Simulation summary

triclinic Ge3N4O2Si [P1, #1], neutral hydrogen at an interstitial site (H_i), pure-element reservoirs, 30-atom supercell / revPBE (remark: doubtful: it includes the strain energy of another functional's geometry) / energy of formation 2.0 eV
trigonal C4NbTaW2 [P3m1, #156], neutral carbon vacancy defect (VC) (next to 3 Nb and 3 W), pure-element reservoirs, 32-atom supercell / MACE-MPA-0 (machine-learned potential) / energy of formation 0.3 eV
trigonal lithium niobate, neutral oxygen self-interstitial (O_i), pure-element reservoirs, 40-atom supercell / GGA-PBEsol (remark: doubtful: it includes the strain energy of another functional's geometry) / energy of formation 1.3 eV
orthorhombic AlAs2Ga2P [Imm2, #44], neutral phosphorus-on-gallium antisite (PGa), pure-element reservoirs, 30-atom supercell / PW91 (remark: doubtful: it includes the strain energy of another functional's geometry) / energy of formation 2.4 eV
Sn3Si5 [Cmm2], neutral Sn vacancy (next to 3 Si and 1 Sn), 32-atom cell, Si-rich / GGA-PBEsol / energy of formation 2.2 eV
monoclinic Ge3Mo2Si5W2 [Pm, #6], neutral germanium-on-molybdenum antisite (GeMo) (next to 3 Ge and 7 Si), pure-element reservoirs, 24-atom supercell / PET-MAD-S 1.6 (machine-learned potential) / energy of formation 5.0 eV
rhombohedral Al2NP [R3m, #160], neutral hydrogen at an interstitial site (H_i), pure-element reservoirs, 28-atom supercell / r²SCAN (remark: doubtful: it includes the strain energy of another functional's geometry) / energy of formation 1.1 eV
rhombohedral AlBi2FeO6 [R3, #146], neutral bismuth vacancy defect (VBi) (site 1 of 2), pure-element reservoirs, 30-atom supercell / GGA-PBE / energy of formation 4.2 eV
α-NaAlO2 [R-3m], neutral Al vacancy, under +1.2% of biaxial strain in the (0001) plane (on the ordered crystal's own axes), 28-atom cell, from the pure elements / LAK (remark: doubtful: it includes the strain energy of another functional's geometry) / energy of formation 11.9 eV
tetragonal Al4CuRu [I422, #97], neutral ruthenium-on-copper antisite (RuCu), pure-element reservoirs, 24-atom supercell / GGA-PBEsol / energy of formation -0.2 eV
Li2TaNbO6 [R3], neutral Ta vacancy, 40-atom cell, from the pure elements / GGA-PBE / energy of formation 17.4 eV
rhombohedral S7SeSn4 [R3m, #160], neutral sulfur-on-tin antisite (SSn) (next to 6 S), pure-element reservoirs, 24-atom supercell / rSCAN (remark: doubtful: it includes the strain energy of another functional's geometry) / energy of formation 3.6 eV
alpha-germanium nitride, neutral nitrogen vacancy defect (VN) (site 3 of 4), in the nitrogen-rich limit, using a cell of 28 atoms / GGA-PBE / energy of formation 2.6 eV
monoclinic AlAs8Ga7 [Pm, #6], neutral arsenic-on-gallium antisite (AsGa) (site 5 of 5), pure-element reservoirs, 32-atom supercell / r²SCAN / energy of formation 2.4 eV
R8 silicon [R-3, #148], neutral lattice vacancy (VSi) (site 1 of 2), (0001) biaxial strain ε = -1%, 32-atom cell, relative to the pure elements / TPSS (remark: doubtful: it includes the strain energy of another functional's geometry) / energy of formation 2.4 eV
tetragonal Ba2HfNbO6 [P4/mmm, #123], neutral barium vacancy defect (VBa), pure-element reservoirs, 30-atom supercell / SevenNet-l3i5 (machine-learned potential) / energy of formation 2.6 eV
monoclinic CdMgS4Zn2 [Pm, #6], neutral magnesium-on-zinc antisite (MgZn) (site 1 of 2), pure-element reservoirs, 32-atom supercell / PET-OMAD-S (machine-learned potential) / energy of formation -1.2 eV
trigonal PbSSe2Sn2 [P-3m1, #164], neutral copper at an interstitial site (Cu_i), pure-element reservoirs, 24-atom supercell / PET-OMat-S (machine-learned potential) / energy of formation 1.0 eV
monoclinic Cd3S2Se [Cm, #8], neutral selenium vacancy defect (VSe) (site 2 of 2), pure-element reservoirs, 36-atom supercell / r²SCAN (remark: doubtful: it includes the strain energy of another functional's geometry) / energy of formation 2.6 eV
tetragonal CHfN2Ti2 [I4/mmm, #139], neutral nitrogen self-interstitial (N_i), pure-element reservoirs, 30-atom supercell / GGA-PBE / energy of formation 2.7 eV
triclinic H5As3O10 (triarsenic acid) [P-1, #2], neutral oxygen vacancy defect (VO) (site 2 of 5), pure-element reservoirs, 36-atom supercell / DFT-LDA (remark: doubtful: it includes the strain energy of another functional's geometry) / energy of formation 3.3 eV
tetragonal HfO8Si2Ti [I-4m2, #119], neutral titanium-on-silicon antisite (TiSi) (site 1 of 2), pure-element reservoirs, 36-atom supercell / PET-OMat-S (machine-learned potential) / energy of formation 0.0 eV
monoclinic Al2Ga4NP5 [C2, #5], neutral gallium self-interstitial (Ga_i), pure-element reservoirs, 36-atom supercell / rev-vdW-DF2 (remark: doubtful: it includes the strain energy of another functional's geometry) / energy of formation 3.1 eV
orthorhombic Ge7Si [Amm2, #38], neutral silicon vacancy defect (VSi), in the silicon-rich limit, using a cell of 32 atoms / rSCAN (remark: doubtful: it includes the strain energy of another functional's geometry) / energy of formation 3.0 eV
rhombohedral AlBi2O6Sc [R3, #146], neutral lithium at an interstitial site (Li_i), pure-element reservoirs, 40-atom supercell / r²SCAN / energy of formation 1.4 eV
W (tungsten), neutral oxygen at an interstitial site (O_i), pure-element reservoirs, 32-atom supercell / GGA-PBE / energy of formation 0.9 eV
tetragonal Au2Na [I41/amd, #141], neutral gold vacancy defect (VAu), Na-rich chemical potentials, 24 atoms per supercell, biaxial ε_∥ = -0.5% in (001) / revPBE / energy of formation 0.5 eV
trigonal AlRhTh [P31m, #157], neutral thorium vacancy defect (VTh), pure-element reservoirs, 27-atom supercell / r²SCAN / energy of formation 3.9 eV
rhombohedral Fe2S3 (iron(III) sulfide) [R-3c, #167], neutral iron vacancy defect (VFe), in the iron-rich limit, using a cell of 30 atoms / GGA-PBE (remark: doubtful) / energy of formation 2.0 eV
cubic zinc indium sulfide, neutral sulfur vacancy defect (VS), pure-element reservoirs, 28-atom supercell / GGA-PBE / energy of formation 2.2 eV
orthorhombic MoN3TaW [Pmn21, #31], neutral molybdenum vacancy defect (VMo), pure-element reservoirs, 24-atom supercell / MACE-MPA-0 (machine-learned potential) / energy of formation 0.4 eV
rhombohedral As2In4NP [R3m, #160], neutral indium vacancy defect (VIn) (next to 1 N), pure-element reservoirs, 32-atom supercell / MACE-MPA-0 (machine-learned potential) / energy of formation 3.6 eV